Task: estimate the r2SCAN+rVV10 with HSE06 band edges result for P4/mmm Ba2Nb5O9(001) on F-43m AlSb(110) (remark: this method failed a lab check: a barrier's change between two metals on one substrate).
Answer: n-type Schottky barrier 0.584 eV and p-type Schottky barrier 0.970 eV

Task: estimate the r2SCAN+rVV10 result for orthorhombic indium vanadate (011)/hexagonal zinc oxide (11-20).
Answer: work of separation 1.05 J m⁻², closest atomic contact across the interface 1.99 Å and potential step due to the interface dipole 1.03 eV

Q: What does r2SCAN give for magnesium/a-HfO2 (remark: a learned potential made the glass)?
A: The Φ_m of the separated electrode is 3.58 eV.

Task: estimate the r2SCAN+rVV10 with HSE06 band edges result for the zirconium nitride (100)/monolayer zirconium diselenide contact (remark: this method failed a lab check: a barrier's change between two contacts, against spectra).
Answer: n-type Schottky barrier 0.185 eV and p-type Schottky barrier 0.857 eV